Formula  Space group  System  Functional  Result
Ca4Al6CrO16  I-4  -  DFT (r2SCAN)  volume 14.8 Å³/atom
Ag₃AsS₄  Pmn2₁, no. 31  neutral sulfur vacancy (VS), μ_S at the S-rich limit  DFT (r2SCAN)  formation energy 0.61 eV
strontium zinc oxide Sr₂Zn₃O₅  Amm2, no. 38  -  HSEsol  volume 14.2 Å³/atom
Y36W5MoO72  P-1  -  DFT (r2SCAN)  net magnetic moment 0.00 μB/atom